Calculated properties

- t-barium tetrafluorostannate: PBEsol+D3 mean electron effective mass 0.61 electron masses